Compound & System & Functional & Remark & Bader charge of C (ground state) [e] & Bader charge of C (with the core hole, counting its charge) [e] & Adsorbate's gain of Bader electrons with the core hole (which overstates the charge transfer) \\
\hline
amorphous SiO2 with 4.1 OH per nm² & C atom (in C3H9HfNO; bonded to 3 H and C) of the adsorbed product of the step (O)2Hf(NEtMe)2* + H2O → (O)2Hf(NEtMe)(OH)* + HNEtMe (earlier: Hf(NEtMe)4 binds at O-H and loses NEtMe as HNEtMe, then the grafted group loses NEtMe as HNEtMe to another O-H), coverage 0.69 per nm² & r²SCAN on r²SCAN+rVV10 geometries & one small patch, and a learned potential made the glass; the surface is metastable, as it has a lower form; the product may have lower forms & -0.03 & -1.10 & 0.08 \\